| crystal | case | functional | remark | polar metal displacement u_armchair at s = 0.23 Å [Å] | polar metal displacement u_armchair at s = 0.44 Å [Å] | polar metal displacement u_armchair at s = 0.71 Å [Å] | polar metal displacement u_armchair at s = 0.9 Å [Å] | polar metal displacement u_armchair at s = 1.12 Å [Å] | polar metal displacement u_armchair at s = 1.35 Å [Å] |
|---|---|---|---|---|---|---|---|---|---|
| SnS-type monolayer of Ge2SSe (Ge and S above, Ge and Se below) | whole-layer polarization reversal at constant lattice, s the path length counting all atoms | r²SCAN+rVV10 | not checked against measurements | 0.51 | 0.36 | 0.16 | 0.05 | -0.05 | -0.19 |